Calculated properties

When the recoil ejection of Al from the surface of initially bare Al(110), then modified (added O: 8.9 per nm²) (kick along the outward normal to the Al atom, which has 2 Al-Al and 4 Al-O bonds to the surface and lies 0.49 Å below the highest atom, 0.90 nm² cell at 0 K) is calculated with r²SCAN, the mean Al-Al anchoring bond length, pre-kick is 2.66 Å, the mean d_Al-O to the surface prior to the kick is 1.79 Å, the atoms-in-molecules (AIM) charge on the kicked Al before the impulse is 2.47 e, the avg. Bader charge (bonded Al neighbors, pre-kick) is 2.45 e and the avg. Bader charge (bonded O neighbors, pre-kick) is -1.68 e.